Calculated properties

Ca2RhPt3 (R-3m) was studied in r²SCAN+SOC, where its DOS within ~0.2 eV of EF equals 0.383 states/eV per atom. Within SG4, AlB2 (P6/mmm) (-1.2% uniaxial strain along [11-20]) is found to have a DOS within ~0.2 eV of EF of 0.123 states/eV per atom, an energy relative to the unstrained structure of 2.289 meV/atom and a uniaxial stress (tension positive) of -7.180 GPa. Within r²SCAN+D3(BJ), Mg2AlSn (I4/mmm) is found to have a DOS within ~0.2 eV of EF of 0.345 states/eV per atom and an avg. Fermi velocity vF of 12.84 10⁵ m/s. Within PBEsol, ordered Ba0.75Ca0.25 (Pm-3m) is found to have a DOS within ~0.2 eV of EF of 1.947 states/eV per atom, an avg. Fermi velocity vF of 2.057 10⁵ m/s, a ħω_p (directional average) of 2.665 eV and a direction-averaged ρλ of 15.80 10⁻¹⁶ Ω m².